DFT results

GaSr3N3(10-11) slab in P63/m, no. 176, Sr termination above N, from the bulk band edges | r2SCAN | ionization potential (IP) 2.39 eV
Zn2CaSrF8(001) slab in I-4, no. 82, 2 F termination above CaZn, from the bulk band edges | r2SCAN | ionization potential (IP) 8.78 eV
pyrochlore-type lanthanum zirconium oxide(211) slab, a half layer of LaZr termination above 2 O, from the bulk band edges | r2SCAN | ionization potential (IP) 5.67 eV
SrCuSe2O6(201) slab in C2/c, no. 15, a half layer of Sr termination above SeO, from the bulk band edges | r2SCAN | ionization potential (IP) 5.79 eV
Zn5SeS4 in I-4m2, (001) surface, ending in half a plane of Zn over S, Zn, S, Zn and Se, from the bulk band edges | r2SCAN | ionization potential (IP) 5.72 eV
MoGd3O7(011) slab in P212121, no. 19, a half layer of O termination above 2 O, O, 3 O, 2 Gd, Gd2Mo2, 2 Gd, 3 O, O, 2 O, 2 O and O, from the bulk band edges | r2SCAN+U | ionization potential (IP) 5.27 eV
Sr4As2O(101) slab in I4/mmm, no. 139, a half layer of SrO termination above Sr, from the bulk band edges | r2SCAN+rVV10 | ionization potential (IP) 2.57 eV
GaBe2CuS4(101) slab in I-42m, no. 121, a half layer of Cu termination above S, from the bulk band edges | r2SCAN | ionization potential (IP) 5.60 eV
Y2BaS4(001) slab in Pnma, no. 62, S termination above BaS, from the bulk band edges | HSE06 | ionization potential (IP) 6.16 eV
nickel(III) fluoride(10-11) slab in R-3, no. 148, F termination above F and Ni, from the bulk band edges | r2SCAN+U (remark: The electron affinity lies outside the usual range, so it may be wrong) | ionization potential (IP) 10.85 eV
dirubidium tetrathiomolybdate(101) slab in Pnma, no. 62, 2 S termination above Rb, from the bulk band edges | r2SCAN+rVV10 | ionization potential (IP) 5.63 eV
scheelite LuNbO4 in I41/a, (001) surface, ending in 2 O over LuNb, from the bulk band edges | HSE06 | ionization potential (IP) 8.60 eV